Calculated properties

When pyrite-type CdSe2 in Pa-3 is calculated with r2SCAN, the lattice contribution to the thermal conductivity along a at room temperature (Boltzmann transport, r2SCAN functional) is 1.55 W/(m·K), the κ_ph(300 K) parallel to b from the Peierls–Boltzmann equation at the r²SCAN level is 1.55 W/(m·K), the κ_ph ∥ c (300 K, BTE, r2SCAN) is 1.55 W/(m·K), the thermal-conductivity-weighted median phonon mean free path at room temperature from r2SCAN BTE calculations is 23.4 nm, the isotopically pure average lattice thermal conductivity at room temperature (r2SCAN, BTE) is 1.56 W/(m·K) and the four-phonon scattering fraction for heat-carrying modes at room temperature from the Boltzmann transport equation with r2SCAN is 11.1 %.